{"compound": "La3YNi4", "space_group": "Pmm2", "method": "r2SCAN meta-GGA", "EFG V_zz (Y) [×10²¹ V/m²]": 3.01, "η_Q(Y)": 1}
{"compound": "LaMg2Au4Al", "space_group": "R-3m", "method": "r2SCAN meta-GGA", "EFG V_zz (La) [×10²¹ V/m²]": 1.80, "η_Q(La)": 0.00, "La quadrupolar coupling magnitude [MHz]": 8.98, "highest ν_NQR(La) [MHz]": 1.92, "EFG V_zz (Mg) [×10²¹ V/m²]": 0.71, "η_Q(Mg)": 0.00}
{"compound": "BaAg2SnS4", "space_group": "I222", "method": "r2SCAN meta-GGA", "EFG V_zz (Ag) [×10²¹ V/m²]": -15.4, "η_Q(Ag)": 0.46, "EFG V_zz (Ba) [×10²¹ V/m²]": -2.95, "η_Q(Ba)": 0.74, "Ba quadrupolar coupling magnitude [MHz]": 16.9, "highest ν_NQR(Ba) [MHz]": 9.16}
{"compound": "Pd9AuZn2", "space_group": "P4/mmm", "method": "r2SCAN meta-GGA", "EFG V_zz (Zn) [×10²¹ V/m²]": -0.30, "η_Q(Zn)": 0.00, "Zn quadrupolar coupling magnitude [MHz]": 0.892, "highest ν_NQR(Zn) [MHz]": 0.268}
{"compound": "C16H16F3NO4", "space_group": "P-1", "method": "r²SCAN+rVV10", "EFG V_zz (N) [×10²¹ V/m²]": -7.61, "η_Q(N)": 0.09, "N quadrupolar coupling magnitude [MHz]": 3.76, "highest ν_NQR(N) [MHz]": 2.91}
{"compound": "Rb3Ce2InSe6", "space_group": "C2/m", "method": "r²SCAN+rVV10", "EFG V_zz (In) [×10²¹ V/m²]": 0.25, "η_Q(In)": 0.71, "In quadrupolar coupling magnitude [MHz]": 4.66, "highest ν_NQR(In) [MHz]": 0.743}
{"compound": "La7Y", "space_group": "Fm-3m", "method": "r2SCAN meta-GGA", "EFG V_zz (Y) [×10²¹ V/m²]": 0.00}
{"compound": "KLaTiS4", "space_group": "P2_1/m", "method": "r²SCAN+rVV10", "EFG V_zz (K) [×10²¹ V/m²]": 0.48, "η_Q(K)": 0.90, "K quadrupolar coupling magnitude [MHz]": 0.697, "highest ν_NQR(K) [MHz]": 0.392, "EFG V_zz (La) [×10²¹ V/m²]": 9.77, "η_Q(La)": 0.50}
{"compound": "Rb3Bi2Cl9", "space_group": "P321", "method": "r²SCAN+rVV10", "EFG V_zz (Bi) [×10²¹ V/m²]": -4.50, "η_Q(Bi)": 0.00, "Bi quadrupolar coupling magnitude [MHz]": 46.0, "highest ν_NQR(Bi) [MHz]": 7.66}
{"compound": "Ag2FeInO4", "space_group": "P-3m1", "method": "r²SCAN+U", "EFG V_zz (Ag) [×10²¹ V/m²]": -18.8, "η_Q(Ag)": 0.01, "EFG V_zz (Fe) [×10²¹ V/m²]": 5.31, "η_Q(Fe)": 0.00, "EFG V_zz (In) [×10²¹ V/m²]": 4.11, "η_Q(In)": 0.00}
{"compound": "Rb2CdGeI6", "space_group": "R-3", "method": "r²SCAN+rVV10", "EFG V_zz (Rb) [×10²¹ V/m²]": 1.68, "η_Q(Rb)": 0.00, "Rb quadrupolar coupling magnitude [MHz]": 5.42, "highest ν_NQR(Rb) [MHz]": 2.71, "EFG V_zz (Cd) [×10²¹ V/m²]": 0.86, "η_Q(Cd)": 0.00}
{"compound": "LiAcP4O12", "space_group": "C2/c", "method": "r2SCAN meta-GGA", "EFG V_zz (Li) [×10²¹ V/m²]": -0.051, "η_Q(Li)": 0.68, "Li quadrupolar coupling magnitude [MHz]": 0.050, "highest ν_NQR(Li) [MHz]": 0.027, "EFG V_zz (Ac) [×10²¹ V/m²]": -15.6, "η_Q(Ac)": 0.10}
{"compound": "C12H10F3N3O", "space_group": "P-1", "method": "r²SCAN+rVV10", "EFG V_zz (O) [×10²¹ V/m²]": -14.1, "η_Q(O)": 0.36, "O quadrupolar coupling magnitude [MHz]": 8.71, "highest ν_NQR(O) [MHz]": 2.55}
{"compound": "Pd2CuIn3", "space_group": "P4/mmm", "method": "r2SCAN meta-GGA", "EFG V_zz (Pd) [×10²¹ V/m²]": -0.69, "η_Q(Pd)": 0.00, "Pd quadrupolar coupling magnitude [MHz]": 11.1, "highest ν_NQR(Pd) [MHz]": 3.32, "EFG V_zz (Cu) [×10²¹ V/m²]": -1.37, "η_Q(Cu)": 0.00}
{"compound": "Rb6RuF12", "space_group": "R-3", "method": "r2SCAN meta-GGA", "EFG V_zz (Rb) [×10²¹ V/m²]": -6.64, "η_Q(Rb)": 0.57, "Rb quadrupolar coupling magnitude [MHz]": 21.4, "highest ν_NQR(Rb) [MHz]": 11.3, "EFG V_zz (Ru) [×10²¹ V/m²]": 0.51, "η_Q(Ru)": 0.00}
{"compound": "PbSn3Se4", "space_group": "Cmmm", "method": "r²SCAN+rVV10", "EFG V_zz (Pb) [×10²¹ V/m²]": -0.46, "η_Q(Pb)": 0.58}